TASK run on monoclinic Ga₄Al₆P₂Sb₃As₅ in #5 (remark: doubtful) finished: electron effective mass = 0.21 m_e
r²SCAN run on monoclinic Cd₂HgC₃N₆ in #12 finished: electron effective mass = 0.85 m_e
r2SCAN+D3(BJ) run on α-MgCl₂ in #166, isolated sheet, 4L finished: electron effective mass = 0.36 m_e
DFT-LDA run on monoclinic CaSn₂Br₆ in #12, isolated sheet, 2L finished: electron effective mass = 0.44 m_e
r²SCAN run on tetragonal SrCaO₂ in #141 finished: electron effective mass = 0.54 m_e
HSE run on rhombohedral Cu₄C₄N₄SeS₃ in #160 finished: electron effective mass = 0.50 m_e
rVV10 run on ZrSnPtS6 in Cm, sheet, 1 layer finished: electron effective mass = 0.96 m_e
revTPSS run on tetragonal Ga₄NbVP₂O₁₆ in #82 (remark: doubtful) finished: electron effective mass = 5.75 m_e
HSE06+D3(BJ) run on La2GeI2 in P-3m1, sheet, 1 layer finished: electron effective mass = 0.27 m_e
GGA-PBEsol run on monoclinic AlGa₃O₄ in #5 finished: electron effective mass = 0.32 m_e
r²SCAN run on orthorhombic Cs₄Pb₂Cl₄I₃Br in #38 finished: electron effective mass = 0.34 m_e
GGA-PBEsol run on rhombohedral Sn₄S₇O in #160 finished: electron effective mass = 0.43 m_e